NiSn (Pbam, no. 55) was studied in r2SCAN, where its stiffness matrix element C11 equals 238 GPa, its stiffness matrix element C12 equals 85.5 GPa, its stiffness matrix element C13 equals 82.3 GPa, its stiffness matrix element C22 equals 183 GPa, its stiffness matrix element C23 equals 99.3 GPa and its stiffness matrix element C33 equals 219 GPa. Sr4V4O11 (Pm, no. 6) was studied in r2SCAN+U, where its stiffness matrix element C11 equals 236 GPa, its stiffness matrix element C12 equals 102 GPa, its stiffness matrix element C13 equals 73.4 GPa, its stiffness matrix element C22 equals 284 GPa, its stiffness matrix element C23 equals 98.0 GPa and its stiffness matrix element C33 equals 238 GPa. C17H12Cl2N2O2Pb (P-1) was studied in r2SCAN+rVV10, where its stiffness matrix element C44 equals 4.8 GPa, its stiffness matrix element C55 equals 10.9 GPa, its stiffness matrix element C66 equals 3.2 GPa, its stiffness matrix element C14 equals -2.8 GPa, its stiffness matrix element C15 equals -0.1 GPa and its stiffness matrix element C16 equals -2.1 GPa. Within r2SCAN, Mg2CoGe2 (C2/m, no. 12) is found to have a stiffness matrix element C44 of 22.4 GPa, a stiffness matrix element C55 of 62.0 GPa, a stiffness matrix element C66 of 38.6 GPa, a stiffness matrix element C15 of 5.8 GPa, a stiffness matrix element C25 of 10.9 GPa and a stiffness matrix element C35 of -0.9 GPa.